Compound, Space group, Case, Theory, Calculated band gap [eV]
cubic Pu-In compound PuIn3, "Pm-3m, No. 221", -, OFR2, 0.00
hexagonal vanadium digermanide, "P6222, No. 180", -, SCAN, 0.00
WHfS2Te2, P-3m1, at 3 GPa, DFT-LDA, 0.00
tetragonal ordered W0.75Mo0.25O3, "I4mm, No. 107", -1% biaxial strain in the (110) plane, DFT (PBEsol), 0.34
RePtS3Se, P3m1, on the lattice of TaPtS3Se, HSE06 hybrid DFT, 0.00
tetragonal Au2AlBSe4, "I-4, No. 82", -, PBEsol+D3, 0.42
rhombohedral nickel(III) sulfide, "R-3m, No. 166", at 4.5 GPa, N12, 0.00
trigonal Ge6SSe3Te2, "P3m1, No. 156", +3% biaxial strain in the (0001) plane, WC, 0.62